Simulation summary

Task: estimate the rev-vdW-DF2 result for CH$_{3}$ adsorbed on the Al-terminated (001) face of θ-CuAl$_{2}$ after oxygen preadsorption to 10.9 atoms per nm² (surface cell area 1.46 nm²) (remark: the surface itself rearranges; an adsorbed state may be short-lived; the layer has a lower arrangement that the search missed; may include a further rebuilding of the surface).
Answer: minimum adsorbate–surface C–Al distance 1.97 Å and C–H bond distance in the adsorbate 1.10 Å

Q: What does rev-vdW-DF2 give for CH3CH(CH)CH3 adsorbed on Al-terminated γ-TiAl(110)?
A: The minimum adsorbate–surface C–Al distance is 2.21 Å, the minimum adsorbate–surface C–Ti distance is 2.28 Å, the minimum adsorbate–surface H–Ti distance is 1.98 Å, the C–H bond distance in the adsorbate is 1.16 Å and the longest intra-adsorbate C-C bond length is 1.57 Å.

Task: estimate the rev-vdW-DF2 result for EtCp adsorbed on Al-terminated RuAl(100).
Answer: minimum adsorbate–surface C–Al distance 2.23 Å and longest intra-adsorbate C-C bond length 1.53 Å

Q: What does rev-vdW-DF2 give for CHOH on the Al-terminated (110) surface of Al$_{3}$Ta?
A: The minimum adsorbate–surface C–Al distance is 1.97 Å, the minimum adsorbate–surface C–Ta distance is 2.31 Å, the minimum adsorbate–surface O–Al distance is 1.90 Å, the C–H bond distance in the adsorbate is 1.09 Å, the C–O bond distance in the adsorbate is 1.58 Å and the O–H bond distance in the adsorbate is 0.98 Å.

Q: What does rev-vdW-DF2 give for c-[CH$_{2}$CH$_{2}$CHCHCH] adsorbed on Al$_{3}$Ti(110) with Al termination?
A: The minimum adsorbate–surface C–Al distance is 2.20 Å and the longest intra-adsorbate C-C bond length is 1.56 Å.

Q: What does rev-vdW-DF2 give for CH3CH2CH2 adsorbed on Al/Sc-terminated Al3Sc(111)?
A: The minimum adsorbate–surface C–Al distance is 2.14 Å, the minimum adsorbate–surface C–Sc distance is 2.43 Å, the minimum adsorbate–surface H–Sc distance is 2.23 Å and the internal C-C bond length of the adsorbate is 1.53 Å.

Task: estimate the rev-vdW-DF2 result for cyclo[C(CHCH3)CHCHCHCH] adsorbed on Al/Ni-terminated NiAl(110).
Answer: minimum adsorbate–surface C–Al distance 2.11 Å, minimum adsorbate–surface C–Ni distance 2.12 Å and longest intra-adsorbate C-C bond length 1.52 Å